First-principles data

[r2SCAN meta-GGA] hexagonal Ti₄GaGeN₂ (P-6m2, hexagonal): density of states within about 0.4 eV of the Fermi energy = 0.473 states/eV per atom